Calculated properties

atomic O adsorbed on Si-terminated tetragonal WSi2(112)
functional: RPBE//rev-vdW-DF2
remark: the same calculation in rev-vdW-DF2 missed its lab check; the surface itself rearranges
reaction energy of formation from gaseous H2O and gaseous H2: -0.55 eV

bare Cu(111), surface Cu atom (bonded to H and 9 Cu, and to Ge of the adsorbate; 0.1 Å above the adsorbate-free surface's top heavy atom; one of 2 alike) beside reacted Ge2H6 (split into Ge2H5 (on Cu) and H (on Cu)), coverage 1.14 per nm²
functional: RPBE ΔSCF on r²SCAN+rVV10 geometries
remark: its lab check passed, but had no case like this; other products may be lower
E_B(Cu 2p3/2) (E_F = 0, calibrated to one experimental line): 932.98 eV
Cu 2p3/2 relative binding energy (substrate line set to zero): 0.17 eV

Ta-decorated (11-21)[1-100] symmetric tilt grain boundary in hcp Ru, substitutional at Ru site, 2.39 solute atoms/nm²
functional: LAK + Landauer transport
remark: the same calculation in r2SCAN missed its lab check on pure metals' clean boundaries; may not be converged
excess specific resistance relative to the clean boundary: 0.108 fΩ m²
area-specific resistance: 0.506 fΩ m²
1 − T̄ (T̄ = mean electron transmission probability): 44.3 %
Landauer G/A: 0.8750 ×10¹⁵ S/m²

process H2O + B(OH)2(NHSiH3) → SiH3(NH2) + B(OH)3 in the aqueous phase, un-ionized molecules at 1 M in pure water, without explicit solvation
functional: ωB97M-V/SMD//B3LYP-D4
remark: checked against only a few measurements
change in Gibbs energy on reaction at 25 °C: -26.4 kJ mol⁻¹
reaction electronic energy: -13.0 kJ mol⁻¹

cation-deficient wurtzite Al0.75Sc0.25N with 2.08% of cation sites vacant to compensate Hf on 6.25% of cation sites, (0001) film, ε_xx = ε_yy = 0%, single SQS cell (Al32Sc12Hf3N48), single ferroelectric domain
functional: LDA
remark: not checked against measurements
33 component of the piezoelectric stress tensor e: 3.03 C/m²
31 component of the piezoelectric stress tensor e: -0.76 C/m²
15 component of the piezoelectric stress tensor e: -0.23 C/m²
clamped-film piezoelectric coefficient e31,f: -2.81 C/m²

ZnGaInO4 in P2/m, #10, W_In center, cations ordered, In site, first shell of 6 O with mean distance 2.19 Å, m_tot = 0 μB at q = +3 and 1 μB at q = +2
functional: r2SCAN
configuration coordinate displacement ΔQ for the +3/+2 transition: 7.89 amu^½ Å
maximum displacement of any atom between the q = +3 and q = +2 geometries: 0.53 angstrom

monoclinic HfO2(-111) hydroxylated to 2.3 bridged and 2.3 terminal OH groups/nm², Al atom (bonded to 3 C, and to O of the surface) of intact adsorbed AlEt3, surface coverage 0.76 nm⁻²
functional: r²SCAN ΔSCF on r²SCAN+rVV10 geometries
remark: its lab check passed, but had no case like this; its calibration, in a metal, may not carry over; a bond of the surface opens
Al 2p3/2 binding energy (referenced to the vacuum level of the adsorbate-free surface, calibrated to one measured line): 77.33 eV

amorphous SiO2 with 4.1 OH/nm², reaction (O)2Hf(NEtMe)2* + H2O → (O)2Hf(NEtMe)(OH)* + HNEtMe (co-reactant's ligand exchange; following O-H* + Hf(NEtMe)4 → O-Hf(NEtMe)3* + HNEtMe and then O-H* + O-Hf(NEtMe)3* → (O)2Hf(NEtMe)2* + HNEtMe; the grafted Hf is bonded to two O of the surface), lateral cell area of 1.45 nm²
functional: HSE06-D3(BJ)//r²SCAN+rVV10
remark: r2SCAN+rVV10 missed its lab check on barriers; one patch of a glass that a learned potential made; the reference surface relaxed to a lower form
activation barrier relative to the adsorbed state: 0.21 eV
transition state energy with respect to the isolated reactants: -0.55 eV
backward barrier from the adsorbed products: 0.74 eV
energetic span of the reaction path, desorption included (largest rise from any state to a later one): 1.11 eV

aqueous [In(C4H5NO4)(H2O)4]⁺, capped trigonal prismatic, singlet, ligand bound by 1 amine N and 2 carboxyl O; ligand, in any protonation state: iminodiacetate
functional: B3LYP-D4/C-PCM with no outer waters
r(O–H) for the most positive H: 0.973 angstrom
zero-point vibrational energy: 526.2 kJ mol⁻¹
CN of In: 7

gaseous In(NCO)⁻, doublet, anion of: (isocyanato)indium
functional: ωB97X-D3(BJ)
In-N internuclear distance: 2.241 angstrom

otherwise H-terminated Si(110), reaction I* + H* → HI(g) (recombinative desorption) at two top atoms that surface each other across a trough (Si-I and Si-H), lateral cell area of 1.25 nm²
functional: HSE06-D3(BJ)//r²SCAN+rVV10
remark: not checked against measurements
reaction energy ΔE_r to the isolated products: 3.32 eV

loss of one Br atom from adsorbed Al(CH3)2BrCl to the surface, forming Al(CH3)2Cl* and Br*, on Al-terminated Al3Ti(110)
functional: harmonic transition-state theory on r²SCAN+rVV10//rev-vdW-DF2
remark: the same calculation in rev-vdW-DF2 missed its lab check on barriers
lg(k_fwd/s⁻¹) at 200 °C: 7.0
lg(k_fwd/s⁻¹) at 300 °C: 8.0
lg(k_fwd/s⁻¹) at 400 °C: 8.7

reaction Al(C2H5)(Cp)* → Al(C2H5)* + (Cp)* on Al/Ir-terminated IrAl(110)
functional: harmonic transition-state theory on optB88-vdW//rev-vdW-DF2
remark: the same calculation in rev-vdW-DF2 missed its lab check on barriers; the barrier may be too low, as DFT didn't follow the whole path
lg(k_fwd/s⁻¹) at 200 °C: 0.7
lg(k_fwd/s⁻¹) at 300 °C: 3.0
lg(k_fwd/s⁻¹) at 400 °C: 4.5
common logarithm of the rate constant of the back reaction in s⁻¹ per site, at 300 °C and unit coverages: 2.7

CH3OH on the silicon-terminated (021) surface of C49-phase TiSi2 (lattice parameters a < c < b)
functional: detailed balance with unit sticking on optB88-vdW//rev-vdW-DF2
remark: the same calculation in rev-vdW-DF2 missed its lab check on binding energies
log10 of the rate constant for desorption in s⁻¹ at 200 °C: 11.0
log10 of the rate constant for desorption in s⁻¹ at 300 °C: 11.7
log10 of the rate constant for desorption in s⁻¹ at 400 °C: 12.3

the gas-phase ligand exchange RuOF4 + AlCl3 → RuOClF3 + AlCl2F
functional: ωB97M-V//ωB97X-D3(BJ)
remark: not checked against measurements
ΔH_r(T = 298 K): -60.6 kJ mol⁻¹
Gibbs free energy of reaction at 100 °C and 1 bar: -67.9 kJ mol⁻¹
Gibbs free energy of reaction at 200 °C and 1 bar: -69.9 kJ mol⁻¹
Gibbs free energy of reaction at 300 °C and 1 bar: -71.8 kJ mol⁻¹
Gibbs free energy of reaction at 400 °C and 1 bar: -73.8 kJ mol⁻¹

scandium-doped R3m InGaZnO4 with a dopant concentration of 3.1×10²¹ cm⁻³ (25% of the gallium sites), Ga and Zn on separate crystal planes, periodically arranged neutral dopants, cell fixed to the undoped r2SCAN one, spin-orbit interaction omitted
functional: HSE06 on r²SCAN geometries
remark: this method missed its lab check
calculated change in the gap between the host-like VBM and CBM on doping: 0.244 eV